Computed values

Compound & Symmetry & System & Functional & Electronic density of states near the Fermi level (within about 0.4 eV) [states/eV per atom] \\
\hline
Ir$_3$Ni & P-6m2, #187 & neutral v$_\text{Ir}$ (next to 12 Ir), 36-atom cell & r2SCAN+SOC & 1.276 \\